At the DFT-r2SCAN level, NbRuCoAl (Pmmm, No. 47) shows a density of states within about 0.2 eV of the Fermi level of 0.400 states/eV per atom, a mean Fermi velocity of 4.269 10⁵ m/s, a spin polarisation near the Fermi level of 82.76 %, a shear modulus (Hill average) of 104.8 GPa, a Young's modulus (Hill average) of 269.5 GPa and a largest spin moment on one atom of 1.273 μB. At the r²SCAN-L level, Nb3W (Immm, No. 71) (with the lattice vectors of V3W) shows a density of states within about 0.2 eV of the Fermi level of 0.733 states/eV per atom and a mean Fermi velocity of 6.845 10⁵ m/s. At the WC level, In4Co (Ibam, No. 72) shows a density of states within about 0.2 eV of the Fermi level of 0.479 states/eV per atom. According to DFT-PBEsol, VCuCd2 (P4/mmm, No. 123) (remark: not the ground state) has a density of states within about 0.2 eV of the Fermi level of 0.818 states/eV per atom, a mean Fermi velocity of 2.876 10⁵ m/s, a spin polarisation near the Fermi level of -11.65 %, a shear modulus (Hill average) of 40.58 GPa, a Young's modulus (Hill average) of 106.7 GPa and an elastic constant C11 of 127.6 GPa. According to DFT-HSE06, Pb2SiC (R3m, No. 160) has a density of states within about 0.2 eV of the Fermi level of 0.228 states/eV per atom. At the DFT-PBEsol level, TaWN2 (P-6m2, No. 187) (biaxial ε_∥ = -1.2%, (0001) plane) shows a density of states within about 0.2 eV of the Fermi level of 0.386 states/eV per atom, a mean Fermi velocity of 5.884 10⁵ m/s, an energy relative to the unstrained cell of 7.285 meV/atom and a mean in-plane stress, positive in tension of -9.555 GPa. At the DFT-r2SCAN level, RuNi3Rh3Al (R3m, No. 160) (with the lattice vectors of RuNi3Cu3Al) shows a density of states within about 0.2 eV of the Fermi level of 1.120 states/eV per atom. At the r²SCAN+SOC level, YRuPO (P4/nmm, No. 129) (biaxial ε_∥ = +1%, (001) plane) shows a density of states within about 0.2 eV of the Fermi level of 0.280 states/eV per atom.